r2SCAN predicts that TcSb (space group Pnma, #62) has a modulus of rigidity of 49 GPa and a tensile modulus of 132 GPa.
r2SCAN+U gives CdFeMo₂O₈ (space group P2, #3) a magnetization M of 0.0 μ_B/atom.